First-principles data

compound  symmetry  system  theory  remark  computed smallest valence-to-conduction band gap at the same k-point [eV]
Sr4Hf3O10  I4/mmm  (110) in-plane biaxial strain of +0.5%  HSE06  -  5.563
TlIBr6  R-3m  -  r²SCANh  -  2.081
C4H5N3Se5  P-1  -  rVV10  doubtful: the cell isn't fully relaxed  0.985
ScInSe3  P21/m  -  HSE12  -  2.133
Hg3ZnS2Se2  Cmm2  -2% uniaxial strain along [100]  HSE06  -  0.607
C14H14N4O6  P-1  -  r²SCAN+D3(BJ)-ATM  -  2.287
LiNaSO4  I-4  -  HSE06  -  7.527
AuRhSe2  P63/mmc  shear strain of +6.75% between the [0001] and [11-20] directions  WC  doubtful: the gap is so narrow that the bands may be crossed or inverted  0.669